Simulation summary

Formula	Space group	Theory	Remark	Formation energy [eV per atom]	measured
cubic ZnIn2S4	-	PBEsol+D3(BJ)	-	-0.77	-
beta-InSe	No. 194	DFT-LDA	doubtful: it includes the strain energy of another functional's geometry	-0.47	InSe (phase not stated): formation enthalpy = -118 kJ/mol (powder, 298.15 K, uncertainty 13 kJ/mol, auxiliary data not documented, oxygen combustion calorimetry)
In5Al3AsPSb6	No. 6	PET-OMat-S (machine-learned potential)	-	-0.15	-
Cs2CdCl2F2	No. 139	SevenNet-l3i5 (machine-learned potential)	-	-2.05	-
α-As2Te3	C2/m	DFT (PBE)	-	-0.02	formation enthalpy = -37.656 kJ/mol (298.15 K)
FeNi4	No. 71	vdW-DF-cx	doubtful: it includes the strain energy of another functional's geometry	-0.02	-
TaNbAs2	No. 8	LAK	doubtful: it includes the strain energy of another functional's geometry	-0.61	-
Sb3GaSe4Te2	Cm	r2SCAN+D3(BJ)	-	-0.26	-
RbBr	Pm-3m	PET-MAD-S 1.6 (machine-learned potential)	-	-2.07	RbBr (Fm-3m): formation enthalpy = -389 kJ/mol (298 K)
Hg3O2Cl2	No. 14	PBE+D3	doubtful: it includes the strain energy of another functional's geometry	-0.53	-
In3GaSe4	No. 6	MACE-MPA-0+D3(BJ) (machine-learned potential)	-	-0.52	-
Hf2SSe2Te	No. 6	PBE+rVV10L	doubtful: it includes the strain energy of another functional's geometry	-1.26	-